Computed values

| Formula | Case | Theory | Remark | Result |
|---|---|---|---|---|
| gas-phase dissociative ionization e⁻ + SnMe4 → SnMe3⁺ + CH3 + 2 e⁻ | - | CCSD(T)//ωB97X-D3(BJ) | not checked against measurements | thermodynamic threshold (T = 0 K) 9.38 eV |
| amorphous In₂O₃ | O atom (bonded to 3 In; 1.93 Å from the defect) at an O vacancy (charge +2; the missing O was bonded to 4 In; nearest metals In at 1.9 Å, In at 2.3 Å, In at 2.6 Å, In at 2.8 Å and In at 3.0 Å) | HSE06 on r²SCAN geometries | such values missed their lab check; a learned potential made the glass; the sign means little, as η is near 1 | ¹⁷O quadrupole coupling C_Q (eQV_zz/h) 3.99 MHz |